Calculated properties

## tetragonal SnTe<sub>3</sub>(110) surface (#129)
r2SCAN results
work function: 4.55 eV

## cubic AlBa<sub>2</sub>CsO<sub>4</sub> (#198)
r2SCAN results
computed direct gap E<sub>g</sub>^dir: 4.44 eV